First-principles data

InAl2P3 in P3m1 by PBEsol (remark: without LO-TO splitting) -> top zone-centre optical mode 437 1/cm
W5Mo4 in I4/mmm, -1% biaxial strain in the (100) plane by r2SCAN -> lowest ω_opt(Γ) (< 0 if imaginary) 122.6 1/cm
LiLu2TaO6 in P21/c by r2SCAN (remark: without LO-TO splitting) -> top zone-centre optical mode 757 1/cm
cubic titanium trialuminide by HSE06 (remark: without LO-TO splitting) -> top zone-centre optical mode 354 1/cm